Computed values

amorphous InGaZnO4 of low density (5.53 g/cm³), O atom (bonded to 2 In and 2 Zn at 2.02 to 2.22 Å), defect-free, quenched sample 6 | r²SCAN (remark: such values missed their lab check; a learned potential made the glass) | NQCC C_Q for ¹⁷O 1.47 MHz | asymmetry ηQ of the quadrupole coupling tensor 0.18